Simulation summary

Calculations on the close-packed A-type step (square microfacet) on the N-terminated (111) surface of cubic TiN (space group Fm-3m, #225) (1 ML step without reconstruction, from vicinal (335) (w_terrace = 9.5 Å), 2nd most stable step-edge termination at mid-range μ in PBEsol, CN_min = 3 (Ti), ΔN_N = −1.3 per period referenced to bulk and terraces, at the 5-coordinate N site, neighbour cutoff 2.53 Å) with PBEsol yield a displacement Δz from the ideal bulk site along the outward normal of the vicinal surface of 0.00 Å and an average relative bond-length change Δd/d_bulk of -1.9 %.